Calculated properties

According to r²SCAN+rVV10, BiSbTe₃ (R3m, no. 160) has a crystallographic density D_x of 6.95 g/cm³, an energy relative to competing phases of 2 meV/atom and a cohesive energy E_c of 2.74 eV atom⁻¹.